Formula; Space group; Functional; B0 [GPa]
NbMo5; No. 65; PET-OMAD-S (machine-learned potential); 241